DFT results

Crystal & Symmetry & Functional & Result \\
\hline
monoclinic Ba2NpRhS6 & C2/m, #12 & r²SCAN & number of electrons in occupied 5p states per Ba atom 6.0; barycentre of the filled part of the Ba 5p band referenced to the valence band edge E_v -12.63 eV; number of electrons in occupied 4d states per Rh atom 7.9; barycentre of the filled part of the Rh 4d band referenced to the valence band edge E_v -2.76 eV; number of electrons in occupied 6d states per Np atom 2.8; number of electrons in occupied 5f states per Np atom 4.0 \\
orthorhombic C5H9GdN2O8 & C2221, #20 & r2SCAN+rVV10 & number of electrons in occupied 4f states per Gd atom 7.1; barycentre of the filled part of the Gd 4f band referenced to the valence band edge E_v -1.93 eV; number of electrons in occupied 2p states per C atom 2.0; barycentre of the filled part of the C 2p band referenced to the valence band edge E_v -5.51 eV; number of electrons in occupied 2p states per O atom 4.7; barycentre of the filled part of the O 2p band referenced to the valence band edge E_v -2.55 eV \\
tetragonal Au3GaSn4Sr2 & P-4m2, #115 & r²SCAN & number of electrons in occupied 5d states per Au atom 9.7; occupied Au 5d band centre relative to E_F -5.05 eV; number of electrons in occupied 4s states per Ga atom 1.3; occupied Ga 4s band centre relative to E_F -6.36 eV; number of electrons in occupied 4p states per Ga atom 2.2; occupied Ga 4p band centre relative to E_F -3.86 eV \\
orthorhombic AgF8KY2 & Pmmm, #47 & r²SCAN & number of electrons in occupied 2p states per F atom 5.6; barycentre of the filled part of the F 2p band referenced to the valence band edge E_v -3.51 eV \\